Computed values

- Sc5MnRh6 (space group No. 71): DFT (r2SCAN) heat of formation -0.99 eV/atom
- Sr7Mg16HgO24 (space group No. 42): PBE0 heat of formation -2.61 eV/atom
- chalcopyrite silver gallium selenide: DFT (r2SCAN) heat of formation -0.54 eV/atom [experiment: formation enthalpy -239.4 kJ/mol, or -0.6203 eV/atom (298 K, EMF)]
- TbTa2Os2 (space group No. 139): DFT (r2SCAN) heat of formation -0.37 eV/atom
- Rb2Zn3S4 (space group No. 72): r2SCAN+rVV10 heat of formation -1.16 eV/atom
- Tc2FeCo (space group No. 216): DFT (r2SCAN) heat of formation 0.12 eV/atom
- UIr2 (space group No. 227): DFT (r2SCAN) heat of formation -0.68 eV/atom
- Ti27C27H (space group No. 156), spin-restricted: DFT (r2SCAN) heat of formation -0.94 eV/atom
- Sc2AlSi (space group No. 38): r2SCAN+rVV10 heat of formation -0.67 eV/atom
- Ba4CoRe2O12 (space group No. 166): DFT (r2SCAN) heat of formation -2.47 eV/atom
- Cs16Cu16TeSe15 (space group No. 42): HSEsol heat of formation -0.82 eV/atom
- Nb18Ga11Bi (space group C2): DFT (r2SCAN) heat of formation -0.37 eV/atom
- KCoN (space group No. 62), spin-restricted: DFT (r2SCAN) heat of formation -0.01 eV/atom
- Ni2FeSe4 (space group No. 12): DFT (r2SCAN) heat of formation -0.34 eV/atom
- BaBi2S4 (space group P-6): r2SCAN+rVV10 heat of formation -1.08 eV/atom
- Y10Ga3Si3 (space group P-62m): r2SCAN+rVV10 heat of formation -0.70 eV/atom
- Al7TaSi16O42(O2)3 (space group No. 1), spin-restricted: r2SCAN+rVV10 heat of formation -2.94 eV/atom
- Sc3IrO (space group Cmcm): r2SCAN+rVV10 heat of formation -1.79 eV/atom
- Ni5Ga2Sb (space group No. 139): DFT (r2SCAN) heat of formation -0.23 eV/atom
- GdCdPb2 (space group No. 123): DFT (r2SCAN) heat of formation -0.40 eV/atom
- Mn2Ni5Ge (space group P4/mmm): DFT (r2SCAN) heat of formation -0.23 eV/atom
- Ba2Sc2O5 (space group C2/m): DFT (r2SCAN) heat of formation -3.38 eV/atom
- CdAs2O6 (space group P-31m): r2SCAN+rVV10 heat of formation -1.47 eV/atom
- BiZr4Te3 (space group No. 187): r2SCAN+rVV10 heat of formation -0.90 eV/atom